First-principles data

DFT-r2SCAN predicts that Mo3Rh5 (Amm2, #38) has an E_form of -0.22 eV per atom.
optPBE-vdW gives Cs2H6GeO6 (R-3, #148) an E_form of -1.39 eV per atom.
RPA@r2SCAN predicts that Sc5N4 (R-3m, #166) has an E_form of -1.84 eV per atom.
MACE-MPA-0 (machine-learned potential) predicts that In2AlPSb2 (I-4m2) has an E_form of -0.15 eV per atom.
Experimentally, ZrO2 (α, monoclinic, P21/c) has a formation enthalpy of -263.04 kcal/mol (single crystal, 298.15 K). r2SCAN+rVV10 gives tetragonal zirconia (remark: doubtful: it includes the strain energy of another functional's geometry) an E_form of -3.84 eV per atom.
RPA@r2SCAN gives Hf2NbC3 (P-3m1, #164) an E_form of -0.94 eV per atom.
DFT-r2SCAN gives Cu5NiSn3Sb3 (R3) an E_form of -0.03 eV per atom.
DFT-PBEsol predicts that LaRu2BGe2 (P4/mmm) has an E_form of -0.59 eV per atom.
DFT (LDA) predicts that Tl2Ag2SeTe (P-6m2, #187) has an E_form of -0.12 eV per atom.
DFT (LDA) predicts that RaAs2O6 (P-31m) (remark: doubtful: it includes the strain energy of another functional's geometry) has an E_form of -2.10 eV per atom.
DFT-HSE06 gives Hf2TiMnAl3 (P6mm, #183) (remark: doubtful: it includes the strain energy of another functional's geometry) an E_form of -0.32 eV per atom.
DFT-HSE06 predicts that LaNiAl2 (Cmcm, #63) has an E_form of -0.65 eV per atom.
DFT-r2SCAN predicts that V4GaC2As (P-6m2) has an E_form of -0.62 eV per atom.
DFT-PBEsol predicts that HfTiOS (R3m, #160) has an E_form of -1.91 eV per atom.
DFT-PBEsol gives SrZnAg (P-6m2) an E_form of -0.24 eV per atom.
LAK gives TaNi6Sn (P4/mmm, #123) (remark: doubtful: it includes the strain energy of another functional's geometry) an E_form of -0.10 eV per atom.
DFT-PBEsol gives Mg3GeO (Pm-3m) an E_form of -1.12 eV per atom.
r2SCAN+D3(BJ)-ATM gives Ag2CdGeSe4 (I-4, #82) (remark: doubtful: it includes the strain energy of another functional's geometry) an E_form of -0.36 eV per atom.
DFT-PBEsol predicts that SrHSCl (P63mc, #186) has an E_form of -1.52 eV per atom.
RPA@r2SCAN gives AlPd3 (Pm-3m, #221) an E_form of -0.63 eV per atom.
DFT-r2SCAN predicts that Li2Mg2AsP (P-4m2, #115) (2 + 2 superlattice) has an E_form of -0.91 eV per atom.
SCAN gives Al4N3P (I-42m, #121) (remark: doubtful: it includes the strain energy of another functional's geometry) an E_form of -1.23 eV per atom.
optB88-vdW predicts that Ti2As (P-62m, #189) has an E_form of -0.81 eV per atom.
DFT-r2SCAN gives Sc2TiRh3 (P4/mmm, #123) an E_form of -0.99 eV per atom.